Simulation summary

Calculations on hexagonal KPb2C2O6F (space group P6_3/mmc) with r2SCAN+rVV10 shifted to the HSE06 gap yield an E_onset (direct absorption, α = 1/μm) of 5.38 eV, a computed offset of the absorption onset above the band gap of 0.91 eV, an E_onset (direct absorption, α = 10/μm) of 5.57 eV, an optical absorption coefficient for vertical transitions at a wavelength of 589 nm of 0.00 per μm and an ideal solar cell efficiency for a 0.5 μm thick absorber with direct absorption only of 0.0 %. Calculations on monoclinic PbAgCl3 (space group Cm) with r2SCAN shifted to the HSE06 gap + SOC yield an E_onset (direct absorption, α = 1/μm) of 3.19 eV, a computed offset of the absorption onset above the band gap of 0.09 eV, an E_onset (direct absorption, α = 10/μm) of 3.43 eV, an optical absorption coefficient for vertical transitions at a wavelength of 589 nm of 0.00 per μm and an ideal solar cell efficiency for a 0.5 μm thick absorber with direct absorption only of 2.7 %. With r2SCAN+rVV10 shifted to the HSE06 gap, we obtain for C16H15NO2 (space group P-1) an E_onset (direct absorption, α = 1/μm) of 3.73 eV, a computed offset of the absorption onset above the band gap of 0.50 eV, an E_onset (direct absorption, α = 10/μm) of 4.45 eV, an optical absorption coefficient for vertical transitions at a wavelength of 589 nm of 0.00 per μm and an ideal solar cell efficiency for a 0.5 μm thick absorber with direct absorption only of 1.1 %. With r2SCAN+U+rVV10 shifted to the HSE06 gap, we obtain for monoclinic TiPbKCl6 (space group Cc) an E_onset (direct absorption, α = 1/μm) of 2.82 eV, a computed offset of the absorption onset above the band gap of 0.09 eV, an E_onset (direct absorption, α = 10/μm) of 4.60 eV, an optical absorption coefficient for vertical transitions at a wavelength of 589 nm of 0.00 per μm and an ideal solar cell efficiency for a 0.5 μm thick absorber with direct absorption only of 2.7 %. With r2SCAN shifted to the HSE06 gap, we obtain for orthorhombic ZnCaO2 (space group Pnma) an E_onset (direct absorption, α = 1/μm) of 4.01 eV, a computed offset of the absorption onset above the band gap of 0.26 eV, an E_onset (direct absorption, α = 10/μm) of 4.82 eV, an optical absorption coefficient for vertical transitions at a wavelength of 589 nm of 0.00 per μm and an ideal solar cell efficiency for a 0.5 μm thick absorber with direct absorption only of 0.0 %. With r2SCAN shifted to the HSE06 gap, we obtain for rhombohedral Be2CeNaH8 (space group R-3) an E_onset (direct absorption, α = 1/μm) of 3.42 eV, a computed offset of the absorption onset above the band gap of 0.00 eV, an E_onset (direct absorption, α = 10/μm) of 6.19 eV, an optical absorption coefficient for vertical transitions at a wavelength of 589 nm of 0.00 per μm and an ideal solar cell efficiency for a 0.5 μm thick absorber with direct absorption only of 0.8 %. Calculations on orthorhombic TaUCsO6 (space group Imma) with r2SCAN shifted to the HSE06 gap + SOC yield an E_onset (direct absorption, α = 1/μm) of 3.46 eV, a computed offset of the absorption onset above the band gap of 0.20 eV, an E_onset (direct absorption, α = 10/μm) of 4.38 eV, an optical absorption coefficient for vertical transitions at a wavelength of 589 nm of 0.00 per μm and an ideal solar cell efficiency for a 0.5 μm thick absorber with direct absorption only of 1.3 %. Calculations on orthorhombic ZnSrBaSe3 (space group Pnma) with r2SCAN+rVV10 shifted to the HSE06 gap yield an E_onset (direct absorption, α = 1/μm) of 3.04 eV, a computed offset of the absorption onset above the band gap of 0.26 eV, an E_onset (direct absorption, α = 10/μm) of 3.59 eV, an optical absorption coefficient for vertical transitions at a wavelength of 589 nm of 0.00 per μm and an ideal solar cell efficiency for a 0.5 μm thick absorber with direct absorption only of 3.7 %.